[r²SCAN+rVV10] Cu2Al2Si5Se6S4 (C2): magnetic moment = 0.00 μB per atom